First-principles data

NiPtBr6 (No. 148) was studied in r²SCAN (remark: not the ground state), where its lowest optical phonon at the zone centre (negative if imaginary) equals 61.80 cm⁻¹.
Na2TlCl3 (Immm) was studied in MACE-MPA-0 (machine-learned potential), where its lowest optical phonon at the zone centre (negative if imaginary) equals -30.15 cm⁻¹.
Within HSE, Li2SiSe3 (No. 44) is found to have a lowest optical phonon at the zone centre (negative if imaginary) of 57.68 cm⁻¹.
Within PET-OMat-S+D3(BJ) (machine-learned potential), ordered In0.25Ga0.75Sb (No. 215) is found to have a lowest optical phonon at the zone centre (negative if imaginary) of 37.06 cm⁻¹, a mean lattice thermal conductivity at 300 K of 11.78 W/(m K) and a mean lattice thermal conductivity at 300 K with a single isotope of each element of 11.89 W/(m K).
AgTl4AlSe8 (No. 111) (fixed AgIn4AlSe8 cell) was studied in SevenNet-l3i5 (machine-learned potential), where its lowest optical phonon at the zone centre (negative if imaginary) equals 21.27 cm⁻¹.
Within BLYP, MgY2ScN (No. 123) is found to have a lowest optical phonon at the zone centre (negative if imaginary) of 109.6 cm⁻¹.
Within PET-OMat-S (machine-learned potential), YNi2GeP (No. 107) is found to have a lowest optical phonon at the zone centre (negative if imaginary) of 94.94 cm⁻¹.
AlIn3P3Sb (No. 6) (+1.2% uniaxial deformation along [100]) was studied in PET-MAD-S 1.6 (machine-learned potential), where its lowest optical phonon at the zone centre (negative if imaginary) equals 50.21 cm⁻¹.
VC (Cmcm) (on the lattice of VB) was studied in GGA-PBEsol, where its lowest optical phonon at the zone centre (negative if imaginary) equals -107.1 cm⁻¹.
Within r²SCAN, AuCu2Sn (No. 156) is found to have a lowest optical phonon at the zone centre (negative if imaginary) of 35.84 cm⁻¹.
In5SnSb3Te (No. 1) (-2.4% uniaxial deformation along [010]) was studied in PET-OMat-S (machine-learned potential), where its lowest optical phonon at the zone centre (negative if imaginary) equals 40.78 cm⁻¹.
indium(I) tetrafluoroborate (InBF4) (No. 121) was studied in PET-MAD-S 1.6 (machine-learned potential), where its lowest optical phonon at the zone centre (negative if imaginary) equals -36.33 cm⁻¹.